Simulation summary

We ran DFT (PBEsol) on Ni2PtCoSi4 (#6) and found that its density of electronic states g(E) within roughly 0.2 eV on either side of the Fermi level is 0.277 states/eV per atom.
We ran DFT (PBEsol) on CrSrS2 (#129) (fixed BaCrS2 cell) and found that its density of electronic states g(E) within roughly 0.2 eV on either side of the Fermi level is 0.150 states/eV per atom, its spin polarization near EF is 49.46 %, its largest local magnetic moment (spin contribution) is 3.384 μ_B, its E_MAE (easy axis > 0) is 0.039 meV atom⁻¹, its MAE per unit volume (positive for easy-axis anisotropy) is 0.272 MJ/m³ and its local orbital moment on the most magnetic species is -0.021 μ_B.
When Cd2Pd5Mg (#139) is calculated with HSE06 hybrid DFT, the second-order elastic constant C33 is 140.1 GPa, the second-order elastic constant C44 is 81.03 GPa, the Poisson's ratio (Hill) is 0.351, the polycrystalline longitudinal sound velocity is 4.245 km/s, the isotropic aggregate VS is 2.033 km/s and the elastic-constant Debye temperature TD is 269.0 K.
We ran DFT (PBEsol) on Zn3Ni2Nb2 (#12) (uniaxial strain ∥ [010]: +2%) and found that its density of electronic states g(E) within roughly 0.2 eV on either side of the Fermi level is 0.640 states/eV per atom, its elastic strain energy is 2.211 meV atom⁻¹ and its tension-positive uniaxial stress is 2.792 GPa.